First-principles data

We ran PET-MAD-S 1.6 (machine-learned potential) on MgCd3TeS2Se (space group Pm) and found that its B0 is 50 GPa.
We ran SevenNet-0 (machine-learned potential) on SrAg2GaSi (space group I4mm) and found that its B0 is 57 GPa.
When KNaAl2Si2 (space group P4mm) is calculated with SevenNet-0 (machine-learned potential), the B0 is 22 GPa.
When CoAl2 (space group P4/mmm) is calculated with SevenNet-l3i5 (machine-learned potential), the B0 is 127 GPa.
We ran PBEsol on Cd2Mg4SOTe4 (space group C2) and found that its B0 is 44 GPa.
When Li2RaGeSe4 (space group I-42m) is calculated with PBEsol, the B0 is 36 GPa.
We ran HSE06 on Cr6S (space group P-31m) and found that its B0 is 238 GPa.
When CaCdSi (space group P63/mmc) is calculated with PET-OMat-S (machine-learned potential), the B0 is 48 GPa.
When BaIn2Sb (space group P4mm) is calculated with PET-OMat-S (machine-learned potential), the B0 is 22 GPa.
When Hf3Zr2S6Se4 (space group P3m1) is calculated with rVV10, the B0 is 38 GPa.
When Mo6SnPt (space group Pm-3) is calculated with PBEsol, the B0 is 263 GPa.
We ran PET-MAD-S 1.6 (machine-learned potential) on AuGaTe2 (space group P1) and found that its B0 is 18 GPa.